Computed values

- Ni5Zn4Ga (space group P4/mmm): r2SCAN enthalpy of formation -0.28 eV/atom
- Rb3VTe2Se2 (space group Fmm2): r²SCAN+rVV10 enthalpy of formation -1.06 eV/atom